{"compound": "Si(100)-(2×1) passivated with one H per dimer atom (two per dimer)", "system": "etch step (*Si)2(*SiH)SiH + NH3(g) → (*Si)(*SiH)SiH(NH2) + *SiH (NH3 breaking the Si-Si back bond), lateral cell area of 1.18 nm²", "method": "r²SCAN+rVV10", "remark": "this method missed its lab check on barriers; a higher saddle may lie on the way", "forward activation barrier starting from the adsorbed reactant [eV]": 1.47, "ΔETS (relative to the separated reactants) [eV]": 1.22, "reverse barrier [eV]": 0.93, "effective barrier, defined as the largest rise from any state to a later state [eV]": 1.47}
{"compound": "Si(001)-(2×1):H surface, apart from the reacting sites", "system": "reaction CH3* + H* → CH4(g) (recombinative desorption) at the two atoms of one dimer (Si-CH3 and Ge-H), 2.36 nm² slab cell", "method": "ωB97M-V//r²SCAN+rVV10 with a CCSD(T) cluster correction", "remark": "not checked against measurements; other bonds change too; the surface rearranged as it relaxed", "reaction energy with products at infinite separation [eV]": 1.69, "reaction energy with products still adsorbed [eV]": 1.51, "desorption energy E_des (gaseous product) [eV]": 0.18}